DFT results

compound, case, functional, remark, result
a-HfO₂ with 6.7 F/nm², "reaction HfCl4 → HfCl3* + Cl*, cell footprint 1.19 nm²", ωB97M-V//r2SCAN+rVV10, not checked against measurements; one patch of a glass that a learned potential made; the slab has a lower form, "reaction energy before product desorption, relative to the separated reactants -2.05 eV"
clean Mo(110), "reaction [C7H5O2]* + MoO2Cl2 → Cl* + [C7H5O2]MoO2Cl* at a full inhibitor layer of benzoic acid (bound by PhCOOH → C7H5O2* + ½ H2; 2.0 per nm²), cell footprint 1.54 nm²", rev-vdW-DF2//r2SCAN+rVV10, not checked against measurements, "reaction energy before product desorption, relative to the separated reactants -0.91 eV"
clean Ru(0001), "reaction RuO4 → RuO3* + O* at a full inhibitor layer of octylphosphonic acid (bound by OctPO3H2 → PC8H18O3* + ½ H2; 5.7 per nm²), less one molecule per cell,, cell footprint 1.57 nm²", rev-vdW-DF2//r2SCAN+rVV10, not checked against measurements; other bonds change too; the reference layer relaxed to a lower form, "reaction energy before product desorption, relative to the separated reactants -2.38 eV"
clean W(110), "reaction [C6H5O]* + Hf(NMe2)4 → NMe2* + [C6H5O]Hf(NMe2)3* (Hf(NMe2)4 = tetrakis(dimethylamido)hafnium) at a full inhibitor layer of phenol (bound by phenol → C6H5O* + ½ H2; 2.7 per nm²), cell footprint 1.48 nm²", r2SCAN+rVV10, not checked against measurements, "reaction energy before product desorption, relative to the separated reactants -0.46 eV"
clean Cu(111), "reaction SiMe2Cl2 → SiC2H6Cl* + Cl* (SiMe2Cl2 = dichlorodimethylsilane), cell footprint 0.88 nm²", rev-vdW-DF2//r2SCAN+rVV10, not checked against measurements, "reaction energy before product desorption, relative to the separated reactants -0.73 eV"
Si₀.₅Ge₀.₅(100)-(2×1):H (1 H per dimer atom), "reaction Si-H* + HfCp(NMe2)3 → Si-NMe2* + HfH(C5H5)(NMe2)2 (HfCp(NMe2)3 = (cyclopentadienyl)tris(dimethylamido)hafnium), cell footprint 1.22 nm²", rev-vdW-DF2//r2SCAN+rVV10, not checked against measurements; one random arrangement of the alloy, "reaction energy before product desorption, relative to the separated reactants -0.20 eV; reaction energy between isolated reactants and isolated products 0.29 eV; energy required to desorb the gaseous product 0.49 eV"
bare TiN(100) slab, "reaction MoO2Cl2 → MoO2Cl* + Cl* at a full inhibitor layer of 2,2,6,6-tetramethyl-3,5-heptanedione (enol) (bound by Hthd → C11H19O2* + ½ H2; 1.7 per nm²), cell footprint 1.78 nm²", rev-vdW-DF2//r2SCAN+rVV10, not checked against measurements; its electronic state is in doubt, "reaction energy before product desorption, relative to the separated reactants -3.37 eV"
amorphous Al2O3 with 7.2 F per nm², "reaction [C6H7N]* + HfCl4 → [C6H7N]·HfCl4 at a full inhibitor layer of aniline (bound by aniline → aniline*; 0.9 per nm²), 1.11 nm² cell", r2SCAN+rVV10, not checked against measurements; one patch of a glass that a learned potential made; the slab has a lower form, reaction energy between isolated reactants and isolated products 1.12 eV
hydroxylated hexagonal La₂O₃(0001) slab with a surface OH concentration of 10.0 nm⁻², "reaction [C6H6N]* + Ru(EtCp)2 → EtCp* + [C6H6N]Ru(EtCp) (Ru(EtCp)2 = bis(ethylcyclopentadienyl)ruthenium) at a full inhibitor layer of aniline (bound by aniline + OH* → C6H6N* + H2O; 3.3 per nm²), less one molecule per cell,, cell footprint 1.20 nm²", optB88-vdW//r2SCAN+rVV10, "not checked against measurements; the slab has a lower form; the surface has many forms, and lower ones may exist", reaction energy between isolated reactants and isolated products 2.60 eV
a-SiO₂ with 4.1 F/nm², "reaction Ru(PhEt)(Et-chd) → Ru(PhEt)* + Et-chd (Ru(PhEt)(Et-chd) = (1-ethyl-1,4-cyclohexadiene)(ethylbenzene)ruthenium), cell footprint 1.45 nm²", HSE06-D3(BJ)//r2SCAN+rVV10, not checked against measurements; a structure isn't fully relaxed; one patch of a glass that a learned potential made; the slab has a lower form, reaction energy between isolated reactants and isolated products 2.68 eV
(110)-oriented silicon terminated with one hydrogen per topmost surface atom, "reaction Ge2H6 → GeH2(GeH3)* + H* (opening one of the surface's Si-Si bonds), cell footprint 1.25 nm²", r2SCAN+rVV10, not checked against measurements; other bonds change too, "reaction energy before product desorption, relative to the separated reactants 0.64 eV"
a-Ta₂O₅ (4.7 OH/nm²), "reaction [C4H10O3P]* + Ru(tmm)(CO)3 → [C4H10O3P]Ru(tmm)(CO)2* + CO (Ru(tmm)(CO)3 = tricarbonyl(trimethylenemethane)ruthenium) at a full inhibitor layer of butylphosphonic acid (bound by BuPO3H2 + OH* → PC4H10O3* + H2O; 4.7 per nm²), less one molecule per cell,, cell footprint 1.27 nm²", r2SCAN+rVV10, not checked against measurements; one patch of a glass that a learned potential made; the reference layer relaxed to a lower form; the slab has a lower form, "reaction energy before product desorption, relative to the separated reactants 1.35 eV"